* cleavage of SiH2(NH2)-H at its Si-H bond by the OH⁻ anion in water, a cluster model of hydrogen-rich nitride or polysilazane, extra explicit waters: 3, etchant: 1 M, mechanism: associative: LC-ωPBE-D3(BJ)/SMD//B3LYP-D4 (remark: this method missed its lab check; the change with temperature is unreliable) log10(k_Eyring/s⁻¹) per bond at 80 °C with 1 mol/L etchant 4.2
* sapphire (Al2O3), Rh interstitial defect, minimum-energy configuration at every charge state: DD-r²SCAN (remark: the supercell may bias an open shell's anisotropy; not checked against measurements) min eig(Pij), elastic dipole tensor, q = +1, EF − E_VBM = 0 (positive for expansion) 23.2 eV, median eigenvalue of Pij for q = +1 and EF = Ev (positive = lattice expansion) 23.2 eV, largest principal value of the elastic dipole tensor in charge state +1 with the Fermi level at the VBM (positive for lattice expansion) 38.1 eV